Task: estimate the HSE result for cadmium at the silicon position in niobium silicide Nb3Si2 (P4/mbm) (1 in every 12 substituted).
Answer: density of states within about 0.4 eV of the Fermi level 0.412 states/eV per atom

Task: estimate the r²SCAN result for the manganese tin selenide MnSnSe4 (C2/m).
Answer: density of states within about 0.4 eV of the Fermi level 0.226 states/eV per atom, spin polarisation near the Fermi level 34.42 % and largest spin moment on one atom 3.447 μB

Q: What does HSE give for MoIr2Co intermetallic (Amm2)?
A: The density of states within about 0.4 eV of the Fermi level is 0.388 states/eV per atom, the spin polarisation near the Fermi level is 21.04 % and the largest spin moment on one atom is 1.995 μB.

Q: What does HSE give for copper at the indium position in Ni3Sn-type Ti3In (25% Cu-doped)?
A: The density of states within about 0.4 eV of the Fermi level is 0.847 states/eV per atom.

Q: What does EV93 give for copper at the palladium position in ScPdNi2 intermetallic (P4/mmm) (1 in every 8 substituted)?
A: The density of states within about 0.4 eV of the Fermi level is 0.845 states/eV per atom and the largest spin moment on one atom is 0.241 μB.

Q: What does LDA give for Pt substituting for Ge in Mn3Ge (Pm-3m) (1 in 8)?
A: The density of states within about 0.4 eV of the Fermi level is 1.251 states/eV per atom, the spin polarisation near the Fermi level is 37.40 %, the net spin moment of the cell is 34.01 μB and the largest spin moment on one atom is 1.625 μB.

Q: What does HSE give for a neutral scandium vacancy (8-fold site) in Sc4AgCu2Al intermetallic (R-3m) (32-atom simulation cell)?
A: The density of states within about 0.4 eV of the Fermi level is 0.546 states/eV per atom.

Task: estimate the r²SCAN+SOC result for a neutral palladium vacancy in palladium thallium selenide Pd3Tl2Se2 (R-3m) (28-atom simulation cell).
Answer: density of states within about 0.4 eV of the Fermi level 0.484 states/eV per atom

Task: estimate the GGA-PBEsol result for tungsten at the zirconium position (13-fold site) in zirconium nickel silicide Zr3Ni2Si4 (C2/m) (1 in every 9 substituted).
Answer: density of states within about 0.4 eV of the Fermi level 0.402 states/eV per atom

Q: What does r²SCAN+rVV10 give for a neutral aluminum-on-nickel antisite defect (next to 6 Al and 3 Hf) in YHfNi2Al4 intermetallic (Amm2) (32-atom simulation cell)?
A: The density of states within about 0.4 eV of the Fermi level is 0.343 states/eV per atom.

Q: What does HISS give for boron at the carbon position in Zr4CN3 (P-1) (1 in every 4 substituted)?
A: The density of states within about 0.4 eV of the Fermi level is 0.226 states/eV per atom.

Task: estimate the r²SCAN result for K substituting for Sr in Sr2Ag3AlSn4 (C222) (1 in 6).
Answer: density of states within about 0.4 eV of the Fermi level 0.258 states/eV per atom

Task: estimate the AM05+SOC result for Sc substituting for Co in Co (Fm-3m) (1 in 27).
Answer: density of states within about 0.4 eV of the Fermi level 1.137 states/eV per atom, largest spin moment on one atom 1.608 μB and largest orbital moment on one atom, in size 0.072 μB

Q: What does r²SCAN give for a neutral aluminum self-interstitial in AgAl5 intermetallic (P3m1) (48-atom simulation cell)?
A: The density of states within about 0.4 eV of the Fermi level is 0.355 states/eV per atom.

Q: What does optPBE-vdW give for sodium at the hafnium position in 1T-HfTe2 (P-3m1) (1 in every 9 substituted)?
A: The density of states within about 0.4 eV of the Fermi level is 0.358 states/eV per atom.

Q: What does GGA-PBEsol give for aluminum at the gallium position (site 2 of 5) in Ba2CuGa7 intermetallic (Cmm2) (1 in every 21 substituted) (remark: doubtful)?
A: The density of states within about 0.4 eV of the Fermi level is 0.348 states/eV per atom.